{"compound": "GaCdAsS", "space_group": "R3m", "system": "(0001) biaxial strain, ε = +1%", "method": "evGW0@PBEsol", "calculated minimum direct energy gap [eV]": 1.357}
{"compound": "Rb2TeS2", "space_group": "Cmc21", "system": "(001) biaxial strain, ε = +1%", "method": "PBEsol", "calculated minimum direct energy gap [eV]": 1.091}